First-principles data

1. gas-phase reaction SnH3Et → SnH2Et + H: a collision-limit estimate on r²SCAN-D4//PBE0-D3(BJ) (remark: not checked against measurements) log10 of an upper bound on the high-pressure rate constant in s⁻¹ at 200 °C -17.0, log10 of an upper bound on the high-pressure rate constant in s⁻¹ at 300 °C -11.1, log10 of an upper bound on the high-pressure rate constant in s⁻¹ at 400 °C -6.9
2. the gas-phase reaction SnMe3(tBu) → SnMe3 + tBu: a collision-limit estimate on r²SCAN-D4//PBE0-D3(BJ) (remark: not checked against measurements) log10 of an upper bound on the high-pressure rate constant in s⁻¹ at 200 °C -3.7, log10 of an upper bound on the high-pressure rate constant in s⁻¹ at 300 °C 0.5, log10 of an upper bound on the high-pressure rate constant in s⁻¹ at 400 °C 3.4
3. Zn_Mo defect 0.7 Å below the Mo(111) surface: BEEF-vdW on rescaled rev-vdW-DF2 geometries (remark: the same calculation in rev-vdW-DF2 missed its lab check on pure metals) substitutional energy of Zn at the Mo site (μ_Zn and μ_Mo from the pure solids) -0.10 eV, energy of the impurity at this site relative to the same kind of site 5.2 Å deep (negative means more stable here) -1.03 eV
4. a C dangling bond (backed by three Si) near the interface of SiO2 on the polar faces of 4H-SiC, 0.8 Å into the 4H-SiC from interface 2, the C face, (000-1), of 4H-SiC against SiO2, total charge 0, reaction: C-H + H′2 → C-H′ + HH′: RPBE (remark: one path at one site in one model; the same calculation in HSE06 missed its lab check) EIS − [E(neutral passivated site) + E(H2, gas)] 0.35 eV, ΔETS relative to a lone neutral passivated DB and H2 gas 3.87 eV, FS energy vs. lone neutral passivated center and H2(g) 0.35 eV
5. bare (100) face of Si with tilted dimers in p(2×2) periodicity, recoil ejection of Si from the surface, kick 25° from the outward normal at a random open azimuth to the Si atom, which has 3 Si-Si bonds to the surface and is outermost, 1.18 nm² cell at 0 K, one trajectory after a recoil of 9.555 eV: r²SCAN molecular dynamics ΔPE at 7.89 fs 0.90 eV, ΔPE at 15.16 fs 2.34 eV, ΔPE at 23.26 fs 3.71 eV, ΔPE at 34 fs 4.82 eV, ΔPE at 46.1 fs 5.39 eV, ΔPE at 61.23 fs 5.76 eV
6. carbon at the Σ9 (221)[1-10] symmetric tilt grain boundary in fcc rhodium, most stable interstitial site, solute coverage of 1 atom per 0.87 nm²: DFT (r2SCAN) (remark: this method missed its lab check) solute segregation energy, referenced to an interstitial site in bulk Rh (negative values favour segregation) -0.65 eV
7. ligand-elimination step CuI* + H* → Cu* + HI* on Cu(111): optB88-vdW//rev-vdW-DF2 (remark: the same calculation in rev-vdW-DF2 missed its lab check; probably too high; no saddle, and the path may rise further; the top lies below the separated reactants or products) forward barrier on the proposed reaction coordinate, measured from the reactants adsorbed apart from each other 1.57 eV
8. substitutional F at the O site in orthorhombic Hf0.5Zr0.5O2 between TiN(111) electrodes with an excess of 5.6 O per nm², interface 2, 1.3 Å from the electrode's outermost plane, site bonded to 3 Ti and 1 Zr, 6.3×10¹³ /cm²: DFT (PBEsol) (remark: one site in one model; not checked against measurements) formation energy at the Fermi energy of the electrode, using F2 and O2 molecules as chemical potential references 0.96 eV
9. one V atom on free-standing pristine monolayer 1H-MoTe2: r²SCAN+rVV10 (remark: this method missed its lab check) E_sheet + E_free atom − E_sheet+atom at the most stable site 4.04 eV, energy of the transition state for crossing the sheet, with the free atom as zero -0.85 eV, energy at the most stable site relative to bulk V 0.87 eV, energy change on moving one V atom from the bulk to the transition state for crossing the sheet 4.06 eV
10. wurtzite GaN, nickel substitutional on gallium, most stable configuration of each charge state: hybrid DFT (HSE06) (remark: not checked against measurements) relaxation volume (charge state -1, electron reservoir at the VBM) 1.6 Å³, charge-state -1 relaxation volume, Fermi level pinned to the conduction band edge -4.5 Å³, ∂E^f/∂ε_biax, (001) plane, tensile ε > 0, q = -1, EF = VBM -23 meV/%, minimum ∂E_form/∂ε over orientations, uniaxial tension along [100] with lateral relaxation, charge state -1, Fermi level at Ev -15 meV/%, upper limit over orientations of the formation energy vs. tensile strain slope, uniaxial stress along [100], charge -1, Fermi energy at the valence band edge 6 meV/%
11. Hf0.5Zr0.5O2 with the monoclinic P21/c crystal structure, film constrained in plane to the (111) net of the polar phase, biaxially strained by +3%, own lowest-energy orientation, alloy modeled by one Hf16Zr16O64 SQS: r²SCAN+rVV10 crystallographic density 8.155 g/cc, effective polar vibrational mode frequency 336 cm^-1
12. 4H-SiC, ruthenium substitutional on carbon, substitutional site 2a, coordination number 4 with Si ligands, mean bond length at the site 1.89 Å: r²SCAN with HSE06 band edges (remark: less sure for a partly filled d or f shell; a charge may not be stable; an unsure finite-size correction; the host's gap may be too narrow) (3+/2+) thermodynamic transition level above the valence band edge 0.09 eV, (3+/2+) thermodynamic transition level below the conduction band edge 3.05 eV
13. clean surface of InGaZnO4 in the amorphous phase, Ta atom (in C10H30N5Ta; bonded to 5 N, and to O of the surface) of reacted Ta(NMe2)5 (split into C8H24N4Ta (on Ga and O) and C2H6N (on Ga)), surface concentration Γ = 0.86 nm⁻²: r²SCAN+rVV10 (remark: one small patch, and a learned potential made the glass; other products may be lower) smallest bond length d(Ta–N) 1.99 Å, longest Ta–N bond length 2.58 Å, Ta(adsorbate)-O(surface) bond distance 1.89 Å, vertical distance above the highest heavy atom of the adsorbate-free surface 1.4 Å
14. hydroxylated α-Al2O3(0001) (15.3 bridging OH/nm²), O atom (in a molecule with no bond to the surface; bonded to C; accepting 2 H bonds from O) of intact adsorbed HCOOH, surface concentration Γ = 0.73 nm⁻²: r²SCAN ΔSCF on r²SCAN+rVV10 geometries EB(O 1s) (adsorbate-free surface E_vac = 0, calibrated to one experimental line) 536.93 eV, O 1s CLS relative to the substrate component 2.69 eV, initial-state contribution to the O 1s core-level shift relative to the substrate peak 1.77 eV, ΔBE_final(O 1s) vs. substrate peak 0.92 eV
15. aqueous species Al(C6H5O7)(OH)(H2O)2⁻, octahedral, singlet, ligand bound by 1 alcohol OH and 2 carboxyl O, protonated at coordinated alcohol O; ligand, in any protonation state: citrate: ωB97M-V/SMD//B3LYP-D4 with 12 explicit outer waters net IAO charge on the outer-sphere waters -0.18 e
16. Cr-substituted wurtzite AlN (16.7% cation-site substitution), σ = 0, monodomain, single SQS configuration, Al40Cr8N48: hybrid DFT (HSE06) (remark: not checked against measurements) elastic constant C11 303 GPa, elastic constant C12 215 GPa, elastic constant C13 133 GPa, elastic constant C33 276 GPa, elastic constant C44 112 GPa
17. gas-phase reaction Al(C2H5)2Cp → Al(C2H5)Cp + C2H5: PBE0-D3(BJ) (remark: not checked against measurements) enthalpy change for the reaction at 298 K 284.2 kJ/mol, ΔrS at 298 K, 1 bar 193 J/(mol K)
18. gaseous CoCp(C2H4), name: (cyclopentadienyl)(ethylene)cobalt: ωB97X-D3(BJ) zero-point energy 3.779 eV
19. non-crystalline Si3N4 with 4.3 surface NH2 and 4.3 surface NH per square nanometer, reaction N-H* + Mo(NtBu)2(NMe2)2 → N-Mo(NtBu)2(NMe2)* + HNMe2 (Mo(NtBu)2(NMe2)2 = bis(tert-butylimido)bis(dimethylamido)molybdenum) at a full inhibitor layer of acetic acid (bound by AcOH + NH2* → C2H3O2* + NH3; 4.3 per nm²), at a gas pressure of 10 Pa, in a 1.16 nm² simulation cell: transition-state theory on r²SCAN+rVV10 (remark: not checked against measurements; an unconfirmed saddle; its edge-sharing tetrahedra may be unusually reactive; one patch of a glass that a learned potential made; the slab has a lower form; with estimated vibrations) log10 of the reverse rate constant in s⁻¹ at 250 °C 11.6, log10 γ (γ = reaction probability per collision) at 250 °C -21.2
20. rhombohedral MoS2, fluorine at an interstitial site, at the chemical-potential limit giving the lowest formation energy, Δμ(F) = -2.67 eV (elemental reference): r²SCAN+rVV10 with HSE06 band edges (remark: a lower state may be missing; not checked against measurements) formation energy at the VBM for charge state +1 2.21 eV, formation energy at the VBM for charge state -1 2.76 eV, defect formation energy at mid-gap 2.04 eV
21. LaLuO3 in its perovskite form, (001) film, +3% epitaxial strain, P21/m structure, pseudocubic cell with a ≤ b: DFT-LDA (remark: not checked against measurements) unit-cell dimension a 4.228 Å, lattice parameter b 4.228 Å, lattice constant c 4.016 Å, Vf.u. 71.73 Å³, average M–X–M angle between connected octahedra 142.2 deg, greatest deviation of any interaxial angle from 90° 1.9 deg
22. surface reaction Ru(C2H4)Cl(CO)3_ads → RuCl(CO)3_ads + C2H4_ads on RuAl(100), Al termination: harmonic transition-state theory on RPBE//rev-vdW-DF2 (remark: further bonds break past the saddle) log10 of the forward rate constant in s⁻¹ at 200 °C 9.2, log10 of the forward rate constant in s⁻¹ at 300 °C 10.1, log10 of the forward rate constant in s⁻¹ at 400 °C 10.7, common logarithm of the rate constant of the back reaction in s⁻¹ per site, at 300 °C and unit coverages 2.2
23. a-In-Ga-O (cation ratio In:Ga = 1:1), O atom (bonded to 2 In and 2 Ga at 1.85 to 2.35 Å), pristine structure from quench run 2: DFT (r2SCAN) (remark: such values missed their lab check; a learned potential made the glass) C_Q (e²qQ/h) of ¹⁷O -2.04 MHz, ηQ 0.31
24. gas-phase reaction Ru(iPr-amd)2(CO)2 → Ru(iPr-amd)(CO)2 + iPr-amd, iPr-amd: N,N'-diisopropylacetamidinato: ωB97M(2)//PBE0-D3(BJ) (remark: not checked against measurements) BDE_298 350.2 kJ/mol
25. Cl-adsorbed InP(110) (θ = 5.4 Cl/nm², initially adsorbate-free surface), removal of one surface atom as PCl3(g), 1.47 nm² surface cell: r²SCAN+rVV10 (remark: not checked against measurements; a rebuilt layer, which a real surface needn't reach; an upper bound) lowest removal energy found among the sites, with any ligands supplied by the surface 3.64 eV
26. gas-phase ion-pair formation e⁻ + GeH2(OH) → GeH2⁺ (as loosely held pieces) + OH⁻ + e⁻: CCSD(T)//ωB97X-D3(BJ) (remark: not checked against measurements) thermodynamic threshold (T = 0 K) 10.26 eV
27. Ca-substituted wurtzite ZnO (8.33% cation-site substitution), (0001) film, +3% biaxial strain, one Zn44Ca4O48 SQS, single-domain: DFT-LDA (remark: the same calculation in r2SCAN+rVV10 missed its lab check) clamped-film piezoelectric coefficient d33,f along the film normal 13.38 pm/V
28. Ge(100)-(2×1), with one H on each dimer atom, reaction Ge-H* + HfCl4 → Ge-HfCl3* + HCl (ligand exchange on a hydrogen-ended surface), 1.28 nm² cell: transition-state theory on HSE06-D3(BJ)//r²SCAN+rVV10 (remark: not checked against measurements; the products lie above the transition state) log10(k/s⁻¹) from the adsorbed state at 300 °C 0.5, log10(k/s⁻¹) from the adsorbed state at 400 °C 2.4
29. the gas-phase reaction ZnCl(O2CH) → ZnCl + O2CH: a collision-limit estimate on ωB97M(2)//PBE0-D3(BJ) (remark: not checked against measurements) log10 of an upper bound on the high-pressure rate constant in s⁻¹ at 200 °C -29.3, log10 of an upper bound on the high-pressure rate constant in s⁻¹ at 300 °C -21.0, log10 of an upper bound on the high-pressure rate constant in s⁻¹ at 400 °C -15.1
30. Ru (0001), bare, butyl(dimethylamino)dimethylsilane adsorbed, 1.01 nm² supercell: r²SCAN+rVV10 (remark: crowded by its periodic images) Δμ per cell on adsorption (positive for positive end outward) 0.90 e Å, work function change ΔΦ on adsorption -1.64 eV, adsorption-energy ZPE correction -0.04 eV, harmonic ΔS of adsorption at 250 °C and 1 bar -233 J/(mol K)
31. an isolated pair of neutral B and V atoms, lowest electronic state found, relative to the separate atoms: scalar-relativistic ωB97M-V (remark: not checked against measurements) pair interaction energy at an interatomic distance of 0.1 Å 8468.6 eV, pair interaction energy at an interatomic distance of 0.125 Å 5947.7 eV, pair interaction energy at an interatomic distance of 0.15 Å 4388.0 eV, pair interaction energy at an interatomic distance of 0.2 Å 2588.9 eV, pair interaction energy at an interatomic distance of 0.25 Å 1623.0 eV, pair interaction energy at an interatomic distance of 0.3 Å 1067.0 eV
32. WF adsorbed on Si-terminated tetragonal WSi2(112): rev-vdW-DF2 Bader net charge Q_ads 0.01 e, Δφ on adsorption at 1.24 nm² per adsorbate 0.23 eV, highest harmonic wavenumber of the adsorbate 622 cm^-1